Formula; System; Functional; Remark; Result
formation of TaNF₃* and HF* from TaNF₄* and H* on the nitrogen-terminated (101̄1) facet of ε-TaN; -; harmonic transition-state theory on r2SCAN+rVV10//rev-vdW-DF2; "the same calculation in rev-vdW-DF2 missed its lab check on barriers; a lower path, on which other bonds change too, may exist; a much lower path may exist; a reactant or product has no intact minimum"; "log10 k_fwd (s⁻¹ per site, unit coverages) at 200 °C -14.5; log10 k_fwd (s⁻¹ per site, unit coverages) at 300 °C -9.6; log10 k_fwd (s⁻¹ per site, unit coverages) at 400 °C -6.2"
gaseous CuCl(NH2); name: amidochlorocopper; B2GP-PLYP-D3(BJ)//ωB97X-D3(BJ); "not checked against measurements; the double hybrid and the other functionals disagree; an electronic state is unsure"; vertical detachment energy of the anion 4.10 eV
amorphous Si3N4 with 4.3 NH2 and 4.3 NH per nm²; "reaction N-H* + HfCp(NMe2)3 → N-Hf(C5H5)(NMe2)2* + HNMe2 (HfCp(NMe2)3 = (cyclopentadienyl)tris(dimethylamido)hafnium) at a full inhibitor layer of butanoic acid (bound by nPrCOOH + NH2* → C4H7O2* + NH3; 4.3 per nm²), 1.16 nm² cell"; ωB97M-V//r2SCAN+rVV10; "not checked against measurements; from a constrained structure, not a true saddle; its edge-sharing tetrahedra may be unusually reactive; one patch of a glass that a learned potential made; the slab has a lower form"; "TS energy relative to separated reactants 4.33 eV; ETS − EIS, with the adsorbed state as initial state (IS) 5.34 eV; TS energy on the inhibited surface relative to that on the uninhibited surface, each at its best site 4.87 eV"
clean Si(001)-(2×1) surface with Ge as the topmost atomic layer; "reaction Sn (second layer) + Ge (top layer) → Sn (top layer) + Ge (second layer) (direct exchange between the top two layers; the two bonded atoms swap places directly, with no adatom or vacancy to help), surface supercell of 2.36 nm²"; r2SCAN+rVV10; "not checked against measurements; a bare dimer is flat rather than buckled in some state"; "reaction energy (negative = exothermic) -0.27 eV; ΔE to the best-site product found -0.39 eV"
gas-phase dissociative electron attachment e⁻ + ZnMe2(PMe3) → ZnMe(PMe3) + CH3⁻; -; PBE0-D3(BJ)//ωB97X-D3(BJ); not checked against measurements; thermochemical threshold at 0 K 3.09 eV
pair of neutral Ba and Hf atoms in vacuum; lowest-lying state found, classical elastic scattering, repulsive part of the interaction, vs. relative kinetic energy; scalar-relativistic MP2; not checked against measurements; "transport cross-section σtr at E = 100 eV 5.83 Å²; transport cross-section σtr at E = 300 eV 3.74 Å²; transport cross-section σtr at E = 1000 eV 2.13 Å²"
Si(100)-(2×1), with one H on each dimer atom; reaction Si-H* + AsH3 → Si-AsH2* + H2, 1.18 nm² cell; ωB97M-V//r2SCAN+rVV10; not checked against measurements; "final-state energy with products adsorbed, relative to reactants at infinite separation -0.40 eV; reaction energy between isolated reactants and isolated products -0.36 eV; byproduct desorption energy, E_des 0.04 eV"
Y-substituted wurtzite AlN (8.33% cation-site substitution); (0001) monodomain film, in-plane biaxial strain -3%, a single quasi-random Al₄₄Y₄N₄₈ configuration; r2SCAN; not checked against measurements; "elastic stiffness coefficient c11 (Voigt notation) 399 GPa; elastic stiffness coefficient c12 (Voigt notation) 175 GPa; elastic stiffness coefficient c13 (Voigt notation) 124 GPa; elastic stiffness coefficient c33 (Voigt notation) 398 GPa; elastic stiffness coefficient c44 (Voigt notation) 93 GPa"